Calculated properties

(POCl3)2(Cl2) (P-1) was studied in PBE+D3, where its net magnetic moment μ equals 0.00 μ_B/atom.
Cr(OH)3 (P1) was studied in r²SCAN+rVV10, where its net magnetic moment μ equals 0.00 μ_B/atom.
Within vdW-DF-cx, SbAsP2Se6 (P1) is found to have a net magnetic moment μ of 0.00 μ_B/atom.
Within r²SCAN+U, CaLa2FeO6 (C2/m) is found to have a net magnetic moment μ of 0.00 μ_B/atom.
Within HSE, RbLuO2 (R-3m) is found to have a net magnetic moment μ of 0.00 μ_B/atom.
Within r²SCAN+rVV10, TlScZrS4 (C2/c) is found to have a net magnetic moment μ of 0.00 μ_B/atom.
CaYIr3Al (P-6m2) was studied in r²SCAN, where its net magnetic moment μ equals 0.00 μ_B/atom.
Na4IrO4 (Pmmm) was studied in r²SCAN, where its net magnetic moment μ equals 0.00 μ_B/atom.
Within r²SCAN+D4, CdWCl6 (P-6m2) is found to have a net magnetic moment μ of 0.00 μ_B/atom.
La2LuTiO6 (P2_1/c) was studied in r²SCAN, where its net magnetic moment μ equals 0.10 μ_B/atom.
LiPt2Zn (I4/mmm) was studied in r²SCAN, where its net magnetic moment μ equals 0.00 μ_B/atom.
Within r²SCAN+rVV10, Rb3SbSe4 (I-43m) is found to have a net magnetic moment μ of 0.00 μ_B/atom.
PtCuBe2 (Fm-3m) was studied in GGA-PBEsol, where its net magnetic moment μ equals 0.00 μ_B/atom.
Within r²SCAN+U, CeYSc2O6 (Pmc2_1) (remark: the magnetic order is undecided) is found to have a net magnetic moment μ of 0.10 μ_B/atom.
Within r²SCAN, Be6B2O9 (P1) is found to have a net magnetic moment μ of 0.00 μ_B/atom.
Within r²SCAN, ScRhSi2 (Pnma) is found to have a net magnetic moment μ of 0.00 μ_B/atom.
PaTi2O2 (Cmmm) was studied in r²SCAN, where its net magnetic moment μ equals 0.00 μ_B/atom.
Cu3AsSe4 (Pmn2_1) was studied in r²SCAN, where its net magnetic moment μ equals 0.00 μ_B/atom.
Within r²SCAN, LaCl2F (C2/c) is found to have a net magnetic moment μ of 0.00 μ_B/atom.
β-zirconium nitride iodide was studied in r²SCAN+rVV10, where its net magnetic moment μ equals 0.00 μ_B/atom.
Within r²SCAN, Al17Mo4S32 (P-42m) (remark: the magnetic order is undecided) is found to have a net magnetic moment μ of 0.02 μ_B/atom.
Ba3WO6 (P21/c) was studied in r²SCAN, where its net magnetic moment μ equals 0.00 μ_B/atom.
Within r²SCAN+rVV10, LiAgH2 (P4_2/mcm) is found to have a net magnetic moment μ of 0.00 μ_B/atom.
Within r²SCAN, Zr4CSb2 (I4/mmm) is found to have a net magnetic moment μ of 0.00 μ_B/atom.